| Formula | Space group | Functional | Formation enthalpy [eV per atom] | lab value |
|---|---|---|---|---|
| MnP-type FeAs | #62 | r2SCAN+rVV10 | -0.14 | formation enthalpy = -43.51 kJ/mol, or -0.2255 eV/atom (westerveldite, 298.15 K) |
| CuBe2GaTe4 | #121 | hybrid DFT (HSE06) | -0.44 | - |
| Sr2Au3Cd5 | Ibam | DFT (r2SCAN) | -0.46 | - |
| AgAl15Bi8As8 | #5 | r2SCAN+rVV10 | -0.20 | - |
| Zr3Si | #86 | r2SCAN+rVV10 | -0.61 | formation enthalpy = -52 kcal/mol (single crystal, 298.15 K) |
| Cu2GeTe2S | #36 | HSE06+D3 | -0.16 | - |
| Au2InAlO4 | #164 | DFT (r2SCAN) | -1.53 | - |
| α-MgPd3 | #139 | DFT (r2SCAN) | -0.47 | - |
| Ca5Sn2 | Cccm | DFT (r2SCAN) | -0.61 | - |
| Cd31WSe32 | #221 | DFT (r2SCAN) | -0.63 | - |
| YZrSn | #129 | r2SCAN+rVV10 | -0.73 | - |
| Sc7NbW12O48 | #1 | DFT (r2SCAN) | -2.73 | - |
| stannite Cu2CdGeSe4 | I-42m | r2SCAN+rVV10 | -0.40 | - |
| HfZr2N2 | P-3m1 | r2SCAN+rVV10 | -1.61 | - |
| VNi2Pt | I4/mmm | DFT (r2SCAN) | -0.34 | - |
| Zr31TcN32 | #221 | DFT (PBEsol) | -1.86 | - |
| monoclinic ZnWO4 | - | DFT (r2SCAN) | -2.14 | formation enthalpy = -293 kcal/mol, or -2.12 eV/atom (298 K) |
| BaPr2NiO5 | #71 | DFT (r2SCAN) | -2.88 | - |
| Ca4ZnO5 | #79 | r2SCAN+rVV10 | -2.91 | - |
| Ta2As4O15 | #4 | DFT (r2SCAN) | -1.78 | - |
| Mg2ZnSe2S | #36 | r2SCAN+rVV10 | -1.29 | - |
| LaPt5Ge3 | #63 | DFT (PBEsol) | -0.68 | - |
| CuB11S12O54 | P1 | r2SCAN+rVV10 | -1.70 | - |
| CaMgO2 | #59 | DFT (r2SCAN) | -3.00 | - |
| YAsS | Pnma | DFT (r2SCAN) | -1.80 | - |
| fingerite (Cu11V6O26) | - | r2SCAN+U | -1.56 | - |
| Sc4TeS2 | #63 | DFT (r2SCAN) | -1.59 | - |
| YScAl | #63 | DFT (r2SCAN) | -0.32 | - |
| Tl2Mo2TeO9 | #14 | r2SCAN+rVV10 | -1.67 | - |
| body-centered cubic Ag3PO4 | - | hybrid DFT (HSE06) | -1.16 | formation enthalpy = -988.31 kJ/mol |
| EuMn2B6 | #71 | DFT (r2SCAN) | -0.50 | - |
| La2SnI8 | #12 | r2SCAN+rVV10 | -1.41 | - |